Calculated properties

Task: estimate the PBEsol result for MoRhP (space group Pnma) (compare: mixture).
Answer: volume calculated with the PBEsol functional 13.33 Å^3/atom and PBEsol formation enthalpy ΔHf at 0 K -0.697 eV/atom